| Formula | Symmetry | Case | Functional | Remark | Result |
|---|---|---|---|---|---|
| BaPbGe2O6 | P4/mmm | on the lattice of BaPbSn2O6 | DFT (PBE) | doubtful | density of states within about 0.2 eV of the Fermi level 0.184 states/eV per atom |
| TaGe | F-43m | - | revPBE | - | density of states within about 0.2 eV of the Fermi level 0.835 states/eV per atom; mean Fermi velocity 3.718 10⁵ m/s |